Computed values

CuPO4 (P21/c) by r²SCAN shifted to the HSE06 gap → computed absorption onset relative to the band gap 0.17 eV, absorption threshold for vertical transitions at α = 10 μm⁻¹ 1.98 eV, coefficient of direct absorption for 589 nm light 12 per μm, ideal solar cell efficiency η (thickness L = 0.5 μm, direct absorption) 23.5 %
TaHI6 (P-1) by r²SCAN+rVV10 → magnitude of e²qQ/h at the H site 0.033 MHz, highest nuclear quadrupole resonance frequency of hydrogen 0.027 MHz
Ca2Pd4GaAl3 (P-4m2) by DFT-r2SCAN → enthalpy of formation -0.8 eV per atom
BaRh2Ge2 (P21/c) by DFT-r2SCAN → mean Bader atomic volume of barium 26.7 Å3, mean Bader atomic volume of rhodium 21.7 Å3, mean Bader atomic volume of germanium 19.5 Å3
MnFe4Ga (P-1) by DFT-r2SCAN → closest Fe–Fe contact distance 2.40 Å, Fe–Ga nearest-neighbor distance 2.50 Å, Mn–Fe nearest-neighbor distance 2.53 Å
Nd2GdAuO6 (P-1) by r²SCAN shifted to the HSE06 gap (remark: 4f levels left out) → absorption threshold for vertical transitions at α = 1 μm⁻¹ 3.69 eV, computed absorption onset relative to the band gap 0.25 eV, absorption threshold for vertical transitions at α = 10 μm⁻¹ 4.13 eV, coefficient of direct absorption for 589 nm light 0.00 per μm, ideal solar cell efficiency η (thickness L = 0.5 μm, direct absorption) 0.7 %
Ta10Ga6C (P-31m) by DFT-r2SCAN → D(E_F) with spin-orbit interaction 0.53 per eV per atom
Sc2Pd2Zn (Immm) by DFT-r2SCAN → compression modulus 114 GPa
BPN3H9 (P21/c) by r²SCAN+rVV10 → 1s orbital population per H atom (occupied states) 0.6, normalized first moment of the occupied H 1s projected density of states about the VBM -4.74 eV
Mg8Zr (I4/mmm) by DFT-r2SCAN → closest Mg–Mg contact distance 3.04 Å, Mg–Zr nearest-neighbor distance 3.07 Å
NaY(CO3)F2 (Pnma) by r²SCAN shifted to the HSE06 gap → index of refraction along a at a wavelength of 589 nm 1.64, n_b(589 nm) 1.48, RI at 589 nm (along c) 1.59; vs expt.: refractive index 1.543 (at 589 nm, middle principal value), refractive index 1.457 (at 589 nm, least principal value)
SrCa3Ni (Pmn21) by r²SCAN+rVV10 → D(E_F) 0.59 per eV per atom
CaScPd2As2 (P63/mmc) by DFT-r2SCAN → small-sphere absorption in water over the 400–700 nm range 13 μm²/μm³, small-sphere absorption in water over the 700–1350 nm range 9.0 μm²/μm³
Tl4HgU3O12 (Im-3m) by DFT-r2SCAN → electron band mass 6.50 m0
Ca2Cu7Zn (P-4m2) by DFT-r2SCAN → Ca-3d N(E_F) per eV per Ca atom 0.40, Cu-3d N(E_F) per eV per Cu atom 0.086, Zn-3d N(E_F) per eV per Zn atom 0.008
Sc3AgN (P4/mbm) by DFT-r2SCAN → average Sc Bader charge 1.53 e, average Ag Bader charge -2.54 e, average N Bader charge -2.05 e